First-principles data

- Mn3Si (Pm-3m): DFT (PBEsol) (remark: without LO-TO splitting) highest optical phonon frequency at Γ 376 cm^-1
- MnTe (Cmc21): vdW-DF-C09 calculated band-gap energy 1.31 eV [measured: MnTe (NiAs type, P63/mmc): band gap 1.3 eV]
- WNi (P4/mmm), on the lattice of WIr: DFT (PBEsol) density of electronic states g(E) within roughly 0.2 eV on either side of the Fermi level 1.055 states/eV per atom, average electron speed at the Fermi level 3.621 10⁵ m/s, maximum spin magnetic moment on a single atom 0.000 Bohr magnetons
- CrMo2Ru6Si3 (Immm): DFT (PBEsol) lowest optical phonon frequency at Γ (imaginary shown as negative) -45.42 cm^-1